Simulation summary

When the reaction GeCl2(g) + Cl* → GeCl3* (insertion in a surface bond) at a surface Si atom on Cl/Si(001)-(2×1) surface (2.36 nm² cell) is calculated with rev-vdW-DF2//r²SCAN+rVV10 (remark: not checked against measurements), the ΔE_ads of the pre-reaction complex (negative when bound) is -0.31 eV and the energy of reaction from isolated reactants to product is -0.10 eV.
When the reaction O-BCl2* + NH3 → O-BCl(NH2)* + HCl (co-reactant's ligand exchange; following O-H* + BCl3 → O-BCl2* + HCl; the grafted B is bonded to one O of the surface) on low-cristobalite SiO₂(101) with 4.9 single silanol groups per square nanometre (1.63 nm² cell) is calculated with ωB97M-V//r²SCAN+rVV10 (remark: not checked against measurements), the adsorption energy of the reactant before it reacts (negative values mean binding) is -1.52 eV and the E_rxn at the most stable site found (separated products vs. separated reactants) is -0.48 eV.
When the reaction Si2H6(g) → Si2H5* + H* (dissociative adsorption) at the two atoms of one dimer (bare Si and bare Si) on clean silicon (001) 2×1 surface with one gallium atom in the nearest like top-layer site not bonded to the site (2.36 nm² cell) is calculated with r²SCAN+rVV10 (remark: not checked against measurements), the adsorption energy of the reactant before it reacts (negative values mean binding) is -0.58 eV and the energy of the product relative to the separated reactants is -2.57 eV.
We ran rev-vdW-DF2//r²SCAN+rVV10 on the ligand transfer F* + AlCl(CH3)2 → Cl* + AlF(CH3)2, which hands Cl to a top Al atom (originally bonded to 3 O and 3 F) on fluorinated α-Al₂O₃ (0001) surface with an F coverage of 15.3 nm⁻² (1.37 nm² cell) (remark: not checked against measurements) and found that its ΔE_ads before reaction (negative if bound) is -0.34 eV and its reaction energy with the surface in its lowest-energy configuration found, separated reactants to separated products is 0.86 eV.
When the reaction SiHCl3(g) → SiHCl2* + Cl* (dissociative adsorption) at the two atoms of one dimer (bare Si and bare Si) on Si₀.₅Ge₀.₅(001) 2×1 surface with spectator H adatoms away from the reaction site (2.46 nm² cell) is calculated with ωB97M-V//r²SCAN+rVV10 (remark: not checked against measurements; one random arrangement of the alloy), the adsorption energy of the reactant before it reacts (negative values mean binding) is -0.52 eV and the energy of the product relative to the separated reactants is -2.61 eV.
We ran HSE06-D3(BJ)//r²SCAN+rVV10 on the reaction SiHCl3(g) → SiHCl2* + Cl* (dissociative adsorption; SiHCl2 goes to the Ge adatom and Cl to the Ge rest atom) at an adatom and the nearest rest atom (bare Ge and bare Ge) on clean Ge(111)-(2×2) with adatoms (1.66 nm² cell) (remark: not checked against measurements) and found that its adsorption energy of the reactant before it reacts (negative values mean binding) is -0.64 eV and its energy of the product relative to the separated reactants is -1.06 eV.
When the reaction SiH4(g) → SiH3* + H* (dissociative adsorption) at two neighbouring atoms of a step's edge (bare C and bare C) on stepped 4H-SiC(0001) surface with bilayer steps, H-terminated except at the reaction site (2.62 nm² cell) is calculated with r²SCAN+rVV10 (remark: not checked against measurements), the adsorption energy of the reactant before it reacts (negative values mean binding) is -0.21 eV and the energy of the product relative to the separated reactants is -3.78 eV.
We ran rev-vdW-DF2//r²SCAN+rVV10 on the ligand transfer F* + SiHCl(CH3)2 → Cl* + SiHF(CH3)2, which hands Cl to the added Al atom (originally bonded to 5 F) on α-AlF₃ (011̄2) surface with one additional AlF₃ unit on it (1.92 nm² cell) (remark: not checked against measurements) and found that its ΔE_ads before reaction (negative if bound) is -0.94 eV, its reaction energy from the separated reactants to the separated products is 0.15 eV, its reaction energy from the separated reactants to the adsorbed products, before desorption is -0.03 eV, its desorption energy of the product molecule is 0.18 eV and its reaction energy with the surface in its lowest-energy configuration found, separated reactants to separated products is -0.05 eV.
When the ligand transfer F* + Si(CH3)4 → CH3* + SiF(CH3)3, which hands CH3 to a top Y atom (originally bonded to 3 O and 3 F) on fluorinated bixbyite Y2O3(111), with 3.1 F per nm² (1.94 nm² cell) is calculated with RPBE//r²SCAN+rVV10 (remark: not checked against measurements), the ΔE_ads before reaction (negative if bound) is 0.24 eV, the reaction energy from the separated reactants to the separated products is 1.51 eV, the reaction energy from the separated reactants to the adsorbed products, before desorption is 1.41 eV and the desorption energy of the product molecule is 0.10 eV.
We ran r²SCAN+rVV10 on the reaction AlMe3 → AlMe2* + Me* (dissociative adsorption) on bare Ru(0001) facet (1.01 nm² cell) (remark: not checked against measurements) and found that its adsorption energy of the reactant before it reacts (negative values mean binding) is -2.29 eV and its energy of the product relative to the separated reactants is -2.61 eV.
We ran HSE06-D3(BJ)//r²SCAN+rVV10 on the reaction N-H* + ZrCp(NMe2)3 → N-Zr(C5H5)(NMe2)2* + HNMe2 (first ligand exchange) on NH₂- and H-covered AlN(101̄0), each outermost Al bearing one NH₂ and each outermost N one H (0.93 nm² cell) (remark: not checked against measurements) and found that its adsorption energy of the reactant before it reacts (negative values mean binding) is -0.99 eV, its reaction energy from separated reactants to separated products is -0.62 eV, its E_rxn at the most stable site found (separated products vs. separated reactants) is -0.75 eV and its reaction energy from separated reactants to adsorbed products, before desorption is -0.28 eV.
When the etch step O3(g) → O (on 1 Ir) + O2 (on 2 Ir) (O3 breaking its O-O bond) on bare Ir(111) (1.02 nm² cell) is calculated with r²SCAN+rVV10 (remark: not checked against measurements), the ΔE_ads before reaction (negative if bound) is -2.90 eV.
When the reaction H(g) + H* → H2(g) (abstraction by a radical) at a surface C atom on H-covered diamond(111) (0.88 nm² cell) is calculated with RPBE//r²SCAN+rVV10 (remark: not checked against measurements), the adsorption energy of the reactant before it reacts (negative values mean binding) is 0.07 eV, the reaction energy from separated reactants to separated products is -0.36 eV, the reaction energy from separated reactants to adsorbed products, before desorption is -0.33 eV and the desorption energy E_des (gaseous product) is -0.03 eV.
When the reaction GaCl3(g) → GaCl2* + Cl* (dissociative adsorption; GaCl2 goes to the Ga atom and Cl to the As atom) at a threefold atom at the trench's edge and the dimer atom that it bears (bare Ga and bare As) on clean GaAs(001) beta2(2x4) (2.55 nm² cell) is calculated with rev-vdW-DF2//r²SCAN+rVV10 (remark: not checked against measurements), the adsorption energy of the reactant before it reacts (negative values mean binding) is -1.41 eV and the energy of the product at the best site found, relative to the separated reactants is -1.05 eV.
We ran RPBE//r²SCAN+rVV10 on the reaction SiH2Cl2(g) → SiH2Cl* + Cl* (dissociative adsorption) at the two atoms of one dimer (bare Si and bare Si) on Si₀.₂₅Ge₀.₇₅(001) 2×1 surface with spectator H adatoms away from the reaction site (2.51 nm² cell) (remark: not checked against measurements; one random arrangement of the alloy) and found that its adsorption energy of the reactant before it reacts (negative values mean binding) is 0.34 eV and its energy of the product relative to the separated reactants is -1.61 eV.
When the etch step *Sr + *OH + HCl(g) → *Sr-Cl + H2O(g) (HCl turning OH into H2O, with its Cl going to Sr; once the site has reacted with 1 HCl) on pristine tetragonal SrTiO₃(001) with SrO termination (1.21 nm² cell) is calculated with rev-vdW-DF2//r²SCAN+rVV10 (remark: not checked against measurements), the ΔE_ads before reaction (negative if bound) is -0.67 eV, the reaction energy from the separated reactants to the separated products is -0.90 eV, the reaction energy from the separated reactants to the adsorbed products, before desorption is -1.88 eV and the desorption energy of the product molecule is 0.98 eV.